[PBEsol on HSE06 bands+SOC] rhombohedral Al4C3, biaxial ε∥ = +1.5%, (11-20) plane: direction-averaged μe at 300 K = 235.0 cm²/(V s), mean μe in the strained plane at 300 K = 229.6 cm²/(V s), electron mobility perpendicular to the strained plane at 300 K = 245.7 cm²/(V s), μp at 300 K (isotropic average) = 56.70 cm²/(V s), μh (strain-plane average, 300 K) = 15.75 cm²/(V s), hole mobility perpendicular to the strained plane at 300 K = 138.6 cm²/(V s)
[PBEsol on HSE06 bands+SOC] Zn2CdS2Se [I-4m2, #119]: direction-averaged μe at 300 K = 473.4 cm²/(V s), electron mobility perpendicular to the c axis at 300 K = 471.0 cm²/(V s), c-axis electron mobility at 300 K = 478.1 cm²/(V s), μp at 300 K (isotropic average) = 52.27 cm²/(V s), hole mobility within the (001) plane at 300 K = 58.65 cm²/(V s), μh (∥ c, 300 K) = 39.52 cm²/(V s)
[PBEsol on HSE06 bands+SOC] AlB2N3 [Imm2, #44]: direction-averaged μe at 300 K = 712.0 cm²/(V s), mean μe in the strained plane at 300 K = 734.9 cm²/(V s), electron mobility perpendicular to the strained plane at 300 K = 666.3 cm²/(V s), μp at 300 K (isotropic average) = 170.3 cm²/(V s), μh (strain-plane average, 300 K) = 243.4 cm²/(V s), hole mobility perpendicular to the strained plane at 300 K = 24.09 cm²/(V s)
[PBEsol on HSE06 bands+SOC] InSc2YN4 [P4mm, #99], biaxial ε∥ = +0.75%, (001) plane (remark: doubtful): direction-averaged μe at 300 K = 198.9 cm²/(V s), mean μe in the strained plane at 300 K = 298.1 cm²/(V s), electron mobility perpendicular to the strained plane at 300 K = 0.479 cm²/(V s), hole mobility perpendicular to the strained plane at 300 K = 18.48 cm²/(V s)